BaCF (space group C2/m), (010) surface, 4.3 Å film by r2SCAN+rVV10 => ionisation energy 4.5 eV
BaSI (space group C2/m), (010) surface, 12.7 Å film by SOGGA => ionisation energy 4.5 eV
CuGaOS (space group P2_1/c), (001) surface, thickness t = 14.7 Å by r2SCAN+SOC => ionisation energy 5.0 eV
Cs2ThI6 (space group P-3m1), (10-10) surface, thickness t = 7.2 Å by DFT-r2SCAN => ionisation energy 5.8 eV
Zr2SeTe3, sheet by DFT-HSE06 => ionisation energy 5.0 eV
Ca2MnBr6, neutral Ca vacancy in a sheet, 27-atom cell by HSE12s (remark: doubtful) => ionisation energy 7.9 eV
Cu2HfS3 (space group C2/m), (110) surface, thickness t = 7.2 Å by SOGGA => ionisation energy 5.3 eV
RbTlI2 (space group R3m), (11-20) surface, thickness t = 12.3 Å by DFT-PBEsol => ionisation energy 5.0 eV
InAlAsSb (space group P3m1), (11-20) surface, thickness t = 6.5 Å by HISS+SOC => ionisation energy 5.6 eV
HPbOI (space group Pnma), (010) surface, thickness t = 10.4 Å by rMS-RPBEl => ionisation energy 5.3 eV
Cd4ZnTe5 (space group Cm), (010) surface, 6.8 Å film by N12 => ionisation energy 5.0 eV
KCl2 (space group C2/m), (010) surface, thickness t = 8.6 Å by DFT-HSE06 => ionisation energy 6.8 eV
MgCdZnSe3 (space group Imm2), (010) surface, thickness t = 8.3 Å by SCAN+rVV10 => ionisation energy 6.1 eV
CaWO4 (space group I4_1/amd), (100) surface, thickness t = 11.0 Å by DFT-r2SCAN => ionisation energy 7.9 eV
GdZnAsO (space group P4/nmm), (100) surface, thickness t = 7.9 Å by DFT-HSE06 => ionisation energy 4.0 eV
WMoSi2C4 (space group P3m1), (11-20) surface, thickness t = 7.7 Å by optB88-vdW => ionisation energy 4.8 eV
Co2Ge3O8 (space group C2/m), (100) surface, 9.5 Å film by HISS => ionisation energy 6.8 eV
HgTeSe2 (space group C2/m), two-dimensional crystal, thickness of 5 layers by DFT (LDA) => ionisation energy 5.2 eV
Pt3TiTeSe7 (space group Cm), two-dimensional crystal, thickness of 2 layers by TASK (remark: doubtful) => ionisation energy 5.5 eV
In3Ga2PSb4 (space group R3m), (11-20) surface, thickness t = 8.8 Å by DFT-PBEsol => ionisation energy 4.7 eV
InAl4P4As (space group R3m), (11-20) surface, 5.9 Å film by HISS => ionisation energy 6.2 eV
Na3H2I, (100) thin film, film thickness ~9 Å, plane indexed on the ordered lattice, Ag replacing the outermost Na atoms by HISS => ionisation energy 6.2 eV
GaBNP, sheet by DFT-PBEsol => ionisation energy 5.4 eV
Hf3S3Se2Te (space group R3), two-dimensional crystal, thickness of 2 layers by HSEsol (remark: doubtful) => ionisation energy 5.9 eV